Calculated properties

r²SCAN+rVV10 predicts that a surface O atom (bonded to 3 La, and to Hf of the adsorbate; 0.3 Å below the adsorbate-free surface's top heavy atom) beside the adsorbed product of the step O-Hf(NEtMe)3* + H2O → O-Hf(NEtMe)2(OH)* + HNEtMe (earlier: Hf(NEtMe)4 binds at O-H and loses NEtMe as HNEtMe) on hydroxylated h-La2O3(0001) with 10.0 OH nm⁻² (coverage 0.83 per nm²) (remark: one of several forms of this termination; the surface is metastable, as it has a lower form; the product may have lower forms) has a shortest bond length O-La of 2.36 Å, a longest bond length O-La of 3.08 Å and a bond length O-Hf (to the adsorbate) of 1.99 Å.